First-principles data

## tetragonal CSi₅ (space group I4̄m2, #119), +0.75% shear deformation between [100] and [001]
GFN1-xTB (tight binding) results
DOS within ~0.2 eV of EF: 0.048 states/eV per atom
ΔE vs. the undeformed cell: 0.228 meV per atom
τ: 0.545 GPa

## B2 ZrIr
GGA-PBEsol results
remark: doubtful
DOS within ~0.2 eV of EF: 1.021 states/eV per atom
⟨vF⟩: 5.078 10⁵ m/s